hybrid DFT (HSE06) predicts that K2PdP2 in Cmcm, No. 63 has a theoretical bandgap energy of 1.78 eV. hybrid DFT (HSE06) gives lanthanum orthotantalate in C2/c, No. 15 a theoretical bandgap energy of 5.70 eV.